Computed values

## defect chalcopyrite zinc indium telluride
DFT (PBEsol) results
calculated minimum direct band gap: 0.870 eV
experiment: smallest direct gap = 1.87 eV (reflectivity)

## MgPb$_4$S$_5$ [R3m]
PET-OMAD-S (machine-learned potential) results
formation energy per atom: -0.53 eV/atom

## Mg$_6$TeS$_5$ [Cm]
TASK results
calculated band-gap energy: 4.61 eV

## RbKPdC$_2$ [P3m1]
DFT (PBEsol) results
formation energy per atom: 0.06 eV/atom

## TiV$_2$TaSi$_4$ [Pmm2]
PET-OMat-S (machine-learned potential) results
lowest zone-center optical phonon frequency (negative if imaginary): 123.0 1/cm

## SnGe [Cm]
r2SCAN meta-GGA results
average DOS within approximately ±0.2 eV of the Fermi level: 0.081 states/eV per atom

## GeSiO$_4$ [Cmmm], (010) biaxial strain, ε = +0.8%
DFT (PBEsol) results
E$_{strain}$: 2.534 meV per atom
average in-plane stress (tensile positive): 5.942 GPa

## Zn$_5$Cu$_4$ [I4/mmm], at the lattice parameters of Au$_5$Cu$_4$
DFT (PBEsol) results
lowest zone-center optical phonon frequency (negative if imaginary): 49.31 1/cm